First-principles data

HCl(ads) → Cl(ads) + H(ads) on Mo(110) with 5.3 Cl atoms per nm² preadsorbed (1.12 nm² surface supercell) was studied in RPBE//rev-vdW-DF2 (remark: any barrier to entering the layer is left out; the saddle is mainly another motion than the bond's breaking), where its transition-state energy relative to the gas-phase reactant equals 0.48 eV.